Simulation summary

compound; space group; case; method; remark; result
monoclinic Au3Ag4In5; Cm, no. 8; -; optB88-vdW; -; ΔEf 0.0 eV/atom
Hg2CuSn; Fm-3m; on the lattice of Rh2CuSn; rev-vdW-DF2; -; "D(E) averaged from about 0.2 eV below to about 0.2 eV above EF 0.420 states/eV per atom; average vF 11.58 10⁵ m/s"
rhombohedral KAsF6; R-3, no. 148; +3% strain along [11-20], no Poisson relaxation; HSE06@PBE; -; theoretical minimum direct band gap 7.249 eV
ZrMn4Al8; I4/mmm; at 8 GPa; r2SCAN; -; cell volume per atom 13 Å³/atom
MgGeN2; P3m1; +1.6% uniaxial strain along [0001], other dimensions held; PBE; -; "E(ε) − E(0) 2.211 meV/atom; longitudinal stress in uniaxial tension (+) or compression (−) 4.060 GPa"
orthorhombic WTi3Si4; Pmm2, no. 25; -; PBEsol; -; D(E) averaged from about 0.2 eV below to about 0.2 eV above EF 0.486 states/eV per atom
PbFCl-type BaFBr; -; -; CHGNet 0.3.0 (machine-learned potential); without LO-TO splitting; highest phonon wavenumber at q = 0 (without LO–TO splitting) 231 cm^-1
monoclinic CSi3O8; C2, no. 5; -; SevenNet-l3i5+D3(BJ) (machine-learned potential); without LO-TO splitting; highest phonon wavenumber at q = 0 (without LO–TO splitting) 1142 cm^-1